crystal; symmetry; method; remark; result
WPb2; P6_222; rev-vdW-DF2; doubtful; density of states at the Fermi level 0.592 states/eV per atom
Ga4TeSe2S; Cm; revPBE; -; volume 26.8 Å³/atom